Task: estimate the PET-OMat-S (machine-learned potential) result for AlB$_3$P$_2$As$_2$ (P3m1, no. 156).
Answer: bulk modulus 112 GPa

Q: What does PET-OMat-S (machine-learned potential) give for Na$_2$TlBiIBr$_5$ (P1, no. 1)?
A: The bulk modulus is 14 GPa.